Computed values

Crystal; Symmetry; System; Method; Remark; Result
NaLiZnTe2; P3m1; -; DFT-r2SCAN; -; mh* (harmonic average over directions) 0.463 m_e
SrMnSi; P4/nmm; (100) surface, 7.9 Å film; DFT-HSE06; -; net magnetic moment μ 0.99 μB/atom
KLiZnTe2; #119; (100) surface plane, t_film = 4.3 Å; r2SCAN+D3(BJ)-ATM; -; specific surface energy 0.37 J m⁻²
Sc11Ti2Cu13O26; #2; close dopant pair; r2SCAN0; doubtful: it includes the strain energy of another functional's geometry; E(pair) − E(isolated defects) -0.073 eV
Fe2Co2Al7; C2/m; -; MS1; -; "D(E) averaged from about 0.4 eV below to about 0.4 eV above EF 0.306 states/eV per atom; spin polarization near EF 22.20 %; maximum atom-resolved spin moment 1.118 Bohr magnetons"
Cs2AgCl7; #12; neutral V_{Cl} center (4-fold site), 30 atoms per supercell; DFT-r2SCAN; -; "mean radial shift ⟨Δr⟩ of the defect's first neighbours (negative if inward) 1.068 Å; greatest distance moved by any host atom 1.105 Å"
Sr5Tl3; #69; neutral V_{Tl} center (site 1 of 3), 32-atom host supercell, Tl-rich regime; PET-MAD-S 1.6 (machine-learned potential); -; E_f 1.39 eV
Cu2SnS3; #9; Ni_{Cu} center (site 2 of 2), on 1 of 12 sublattice sites; DFT-PBEsol; doubtful; "net spin magnetic moment per cell 0.297 Bohr magnetons; maximum atom-resolved spin moment 0.146 Bohr magnetons"